First-principles data

PBEsol+DMFT gives the (10-10) face of intermetallic Zr3CoAl3Sn2 in P-62m, #189 (6.0 Å thick) a maximum PM-phase persistent d-shell moment of 0.074 Bohr magnetons and a max. d-shell μ_inst of 1.405 Bohr magnetons.
PBEsol+DMFT gives intermetallic RuIr4 in I4/m, #87 a maximum PM-phase persistent d-shell moment of 0.103 Bohr magnetons, a max. d-shell μ_inst of 1.562 Bohr magnetons and an effective mass enhancement of 1.048.
PBEsol+DMFT predicts that VCoNi2 in P4/mmm has a maximum PM-phase persistent d-shell moment of 0.208 Bohr magnetons, a max. d-shell μ_inst of 1.876 Bohr magnetons and an effective mass enhancement of 1.397.
PBEsol+DMFT gives ordered Fe3Ge0.5Si0.5 in P4/mmm, #123 a maximum PM-phase persistent d-shell moment of 1.700 Bohr magnetons and a max. d-shell μ_inst of 2.278 Bohr magnetons.